DFT results

* YTa3N6 (P21/m): r2SCAN meta-GGA (remark: with most of the surface rearranged) mean surface energy of the equilibrium shape 1.328 J/m², share of the equilibrium shape on its main form of face 24 %, flatness of the equilibrium shape 1.45, elongation of the equilibrium shape 1.08, sphericity of the equilibrium shape 0.91, formation energy of a 5 nm particle -1.167 eV per atom
* Y2Zn3 (Immm): r2SCAN+rVV10 mean surface energy of the equilibrium shape 1.32 J/m², share of the equilibrium shape on its main form of face 30 %, flatness of the equilibrium shape 1.044, elongation of the equilibrium shape 1.07, sphericity of the equilibrium shape 0.96, formation energy of a 5 nm particle -0.134 eV per atom
* ordered Cd₀.₈Zn₀.₂Te (I4̄, tetragonal): r2SCAN+rVV10 mean surface energy of the equilibrium shape 0.38 J/m², share of the equilibrium shape on its main form of face 67 %, flatness of the equilibrium shape 1, elongation of the equilibrium shape 1, sphericity of the equilibrium shape 0.905, formation energy of a 5 nm particle -0.412 eV per atom
* MnNi₆Zn (Fm3̄m, cubic): r2SCAN meta-GGA mean surface energy of the equilibrium shape 2.14 J/m², share of the equilibrium shape on its main form of face 56.9 %, flatness of the equilibrium shape 1, elongation of the equilibrium shape 1, sphericity of the equilibrium shape 0.95, formation energy of a 5 nm particle 0.048 eV per atom